DFT results

| formula | case | functional | remark | Fermi energy relative to the Si VBM at which charge states +1 and 0 are equally stable [eV] | trap level depth E_c − E_t for the +1/0 transition, relative to E_c of silicon [eV] | (+1/0) charge transition level above the VBM of amorphous SiO2 [eV] | E_C − E_t (+1/0, a-SiO2) [eV] |
|---|---|---|---|---|---|---|---|
| H interstitial near the SiO2–Si(110) interface | 0.0 Å into the Si from interface 2, bonded to 1 O at charge +1, bonded to 1 Si at charge -1 | HSE | one site in one model; one charge is only metastable; its depth differs with its charge; this method missed its lab check | 1.14 | -0.02 | 4.74 | 2.73 |